CaLaCuSSe2 in Cmcm was studied in PET-MAD-S 1.6 (machine-learned potential), where its lowest optical phonon frequency at Γ (imaginary shown as negative) equals 60.40 cm⁻¹. V2CrTe6 in C2/m was studied in r²SCAN+rVV10, where its atomic volume equals 26.1 A^3/atom. Within SG4, Au5Al3 in Cmmm is found to have a density of states N(E) averaged over approximately EF ± 0.2 eV of 0.243 states/eV per atom. Within DFT-LDA, Mg2SnSe4 in Fd-3m is found to have a formation energy of -0.82 eV per atom. Within DFT (PBEsol), SrCdS2O8 in R-3 is found to have a formation energy of -1.89 eV per atom. CaFe2B2 in I4/mmm was studied in DFT-LDA, where its atomic volume equals 12.2 A^3/atom. RuAl5 in P4/mmm was studied in DFT (PBEsol), where its atomic volume equals 15.4 A^3/atom. Within HSE06 hybrid DFT, Li3AcAs2 in P-3m1 is found to have a C13 of 21.06 GPa, a C33 of 120.3 GPa, a C44 of 39.55 GPa, a ν_VRH of 0.196, an aggregate compressional wave velocity VP of 4.373 km/s and a polycrystalline transverse sound velocity of 2.689 km/s. Ta5Rh in Cmmm (+1% uniaxial strain along [100]) was studied in HSE06 hybrid DFT, where its density of states N(E) averaged over approximately EF ± 0.2 eV equals 0.543 states/eV per atom, its energy relative to the unstrained structure equals 1.150 meV atom⁻¹ and its σ (uniaxial, tension positive) equals 1.619 GPa. Fe2TlTe3 in Cmcm (spins parallel) was studied in HSE06 hybrid DFT, where its net magnetization equals 0.96 μB per atom. NbSn3S5Se3 in Cm (at 1 GPa) was studied in r2SCAN meta-GGA, where its a-axis lattice constant equals 12.81 Å, its b equals 7.525 Å, its c-axis lattice parameter equals 7.350 Å, its crystal density equals 4.843 g/cm3, its ⟨dNN⟩ equals 2.542 Å and its minimum first-shell coordination distance d_min of Nb equals 2.426 Å. Within r2SCAN meta-GGA, MnNi2In3 in P4/mmm is found to have an atomic volume of 16.1 A^3/atom. Within EAM (force field), Ti3Co5 in P4/mmm is found to have an incompressibility of 143 GPa. Within RPA@r²SCAN, CoWP2 in P63/mmc is found to have a formation energy of -0.46 eV per atom. Within HSE06 hybrid DFT, Rb4ZnCdPbSn in Cm is found to have a theoretical Eg^dir of 0.766 eV. Within SevenNet-0 (machine-learned potential), MgHf2C in R3m (on the lattice of MgTi2C) is found to have a C44 of 27.65 GPa, a ν_VRH of 0.364, an aggregate compressional wave velocity VP of 3.988 km/s, a polycrystalline transverse sound velocity of 1.845 km/s and a Debye temperature (elastic) of 248.7 K.